Formula; Symmetry; Method; d_min(Pt–any atom) [Å]
Pt5Ni7; #3; PBEsol; 2.495
PtAgF6; C2/m; r2SCAN; 1.933
HfPtO4; #12; HSE06+D3; 2.029